* orthorhombic GaSe (gallium selenide) (space group Pnnm): r²SCAN calculated energy band gap 1.51 eV; vs measured: GaSe (phase not stated): band gap = 2.0 eV
* InPb (space group P4/mmm), on the lattice of InSn: HSE calculated energy band gap 0.00 eV; vs measured: unstrained InPb (phase not stated): band gap = 0 eV (a metal, no gap)
* tetragonal BaSc$_{2}$AgZn (space group I4mm): r²SCAN calculated energy band gap 0.00 eV
* Hf2ZrCuN (space group P4/mmm): HISS calculated energy band gap 0.00 eV